First-principles data

TASK gives a Ga-site vacancy with 2 H atoms added, near the interface of Al$_{2}$SiO$_{5}$ on (0001) GaN (3.5 Å into the GaN from interface 1, the Ga face, (0001), of GaN against Al2SiO5) (remark: one site in one model; a metastable level in HSE06; includes a wider rearrangement of the stack; an unsure charge correction; the same calculation in HSE06 missed its lab check) a thermodynamic charge transition level ε(+3/+2) referenced to the GaN valence band maximum of 1.44 eV. HISS gives C on Ga's site with added H near the interface of Al2O3 on GaN(0001) (1.3 Å into the GaN from interface 1, the Ga face, (0001), of GaN against Al2O3) (remark: one site in one model; a metastable level in HSE06; the passivant doesn't stay bonded at the defect; includes a wider rearrangement of the stack; the same calculation in HSE06 missed its lab check) a thermodynamic charge transition level ε(-1/-2) referenced to the GaN valence band maximum of 3.56 eV. TASK gives the nitrogen-vacancy–hydrogen complex near the interface of Si$_{3}$N$_{4}$-capped polar GaN (6.0 Å into the GaN from interface 2, the N face, (000-1), of GaN against Si3N4) (remark: one site in one model; the passivant doesn't stay bonded at the defect; the same calculation in HSE06 missed its lab check) a thermodynamic charge transition level ε(+2/0) referenced to the GaN valence band maximum of 1.76 eV. HSE predicts that near-interface V_O, SiO$_{2}$ on the polar faces of GaN (2.5 Å into the amorphous SiO2 from interface 1, the Ga face, (0001), of GaN against SiO2) (remark: one site in one model; the defect moves or rebonds away from this site; this method missed its lab check) has a thermodynamic charge transition level ε(+2/0) referenced to the GaN valence band maximum of 1.67 eV.